tetragonal BaCa2Mg (space group I4/mmm) | r2SCAN | hyperbolic bandwidth 0.00 eV | average interband ε₂ between 800 and 2500 nm 30
tetragonal Mg2Au2Al (space group P4/mbm) | r2SCAN | hyperbolic bandwidth 0.00 eV | average interband ε₂ between 800 and 2500 nm 46
La2Cu3Zn2 (space group Cmcm) | r2SCAN | hyperbolic bandwidth 0.00 eV | average interband ε₂ between 800 and 2500 nm 51
orthorhombic Nb5Rh6Au (space group Immm) | r2SCAN | hyperbolic bandwidth 0.00 eV | average interband ε₂ between 800 and 2500 nm 69